{"formula": "Ru(0001), with a full layer of H in fcc hollows", "case": "surface Ru atom (bonded to 2 H and 9 Ru, and to O of the adsorbate; level with the adsorbate-free surface's top heavy atom; one of 3 alike) beside reacted atomic O (turned into OH (with H from the slab, on Ru)), coverage 0.99 per nm²", "xc": "RPBE ΔSCF on r2SCAN+rVV10 geometries", "remark": "other products may be lower", "binding energy of the Ru 3d5/2 photoemission line (zero at the Fermi level, calibrated using one measured line) [eV]": 279.98, "Ru 3d5/2 binding energy shift relative to the substrate peak [eV]": -0.01}